First-principles data

Within transition-state theory on r²SCAN+rVV10, the reaction BCl3 → BCl2* + Cl* (opening one of the surface's Si-Si bonds) on silicon (100) surface, 2×1 dimer reconstruction, with one hydrogen atom on each dimer atom (1.18 nm² slab cell, gas phase at 10 Pa) (remark: this method missed its lab check on sticking probabilities; with estimated vibrations) is found to have a log10 of the prefactor of the reaction from the adsorbed state in s⁻¹ (250 °C) of 11.6 and a log10 of the rate constant of the reaction from the adsorbed state in s⁻¹ (250 °C) of -6.9.
Se replacing O (Se_O) in InGaZnO4 (No. 10) (Ga and Zn ordered in rows, charge +3, spin 1/2, on the O site with 1 Ga and 3 In at a mean 2.15 Å, about C1 symmetry, nucleus: Zn with 4 O at 1.94 to 2.15 Å, 2.92 Å from the atom with the most spin) was studied in HSE06 (remark: this charge is never the stable one), where its quadrupole coupling eQVzz/h of ⁶⁷Zn equals 33.5 MHz, its field-gradient asymmetry η equals 0.34, its net spin on the atom (in its Voronoi cell) equals 0.000 electrons, its net s spin on the atom (in its PAW sphere) equals -0.001 electrons, its net p spin on the atom (in its PAW sphere) equals -0.001 electrons and its net d spin on the atom (in its PAW sphere) equals 0.001 electrons.
Within rev-vdW-DF2//r²SCAN+rVV10, the reaction O-H* + ZrCp(NMe2)3 → O-Zr(C5H5)(NMe2)2* + HNMe2 (with further changes of bonds; ZrCp(NMe2)3 = (cyclopentadienyl)tris(dimethylamido)zirconium) on a-SiO2 with a surface OH coverage of 4.1 per nm² (A = 1.45 nm² per cell) (remark: not checked against measurements; one patch of a glass that a learned potential made; other bonds change too; the slab has a lower form) is found to have a reaction energy (from the separated reactants to the separated products) of -2.08 eV.
Within PBEsol ΔSCF on r²SCAN+rVV10 geometries, a C atom (bonded to 2 H, C and S) of intact adsorbed HexSH on adsorbate-free Ru(0001) (adsorbed at a surface density of 0.99 × 10¹⁴ per cm²) (remark: its lab check passed, but had no case like this; at best metastable, as a reacted form is lower) is found to have a core-level C 1s binding energy (from the Fermi level, calibrated to one measured line) of 284.92 eV.
Within r²SCAN+rVV10, the reaction O-H* + MoCl5 → O-MoCl4* + HCl at a full inhibitor layer of acetylacetone (enol) (bound by Hacac + OH* → C5H7O2* + H2O; 3.6 per nm²) on amorphous Al2O3 with 7.2 OH per nm² (1.11 nm² cell) (remark: a surface atom is drawn up, over an unknown barrier; an unconfirmed saddle; one patch of a glass that a learned potential made; the slab has a lower form) is found to have a Bader charge of the reacting O atom at the transition state of -1.22 e, a Bader charge of the reacting H atom at the transition state of 0.49 e, a Bader charge of the reacting Mo atom at the transition state of 2.19 e and a Bader charge of the reacting Cl atom at the transition state of -0.49 e.
The reaction Ti* + F* + Hhfac(g) → Ti(hfac)* + HF(g) at a top Ti atom (originally bonded to 4 O and 2 F) on anatase TiO2(101) fluorinated to 10.3 F per nm² (surface area of 1.16 nm² per cell) was studied in rev-vdW-DF2//r²SCAN+rVV10 (remark: not checked against measurements), where its reaction energy of the ligand's uptake equals 0.32 eV.
the gas-phase ligand exchange MoH2Cp2 + AlCl3 → MoHCp2Cl + AlHCl2 was studied in r²SCAN-D4//ωB97X-D3(BJ) (remark: not checked against measurements; the saddle lies below the separated products), where its activation enthalpy at 298 K (from separated reactants, singlet path) equals 22.4 kJ/mol.
Within r2SCAN, an O vacancy holding one H in amorphous In-Ga oxide (In:Ga = 1:5) (charge -1, with H bonded to Ga at 1.57 Å, and 2.74 Å from the nearest O) (remark: a learned potential made the glass; this method's wavenumbers just missed their lab check) is found to have a highest harmonic wavenumber of H of 1838 cm-1 and a Bader charge of H of -0.44 e.